{"compound": "Pb6Se2SBr6", "space_group": "C2/m", "method": "r2SCANh", "remark": "doubtful: it includes the strain energy of another functional's geometry", "E_mix (ref. Pb2SeBr2 and Pb2SBr2, both R-3m) [meV/atom]": 1.512}